Computed values

(100) InAu5Sb2 surface (space group P2_1/m, no. 11), 9.7 Å thick film by PBEsol → density of states within about 0.2 eV of the Fermi level 0.427 states/eV per atom
TaCu, slab cut parallel to the (101) plane, around 10 Å thick, {221} surface in the parent cubic setting by r2SCAN → density of states within about 0.2 eV of the Fermi level 0.767 states/eV per atom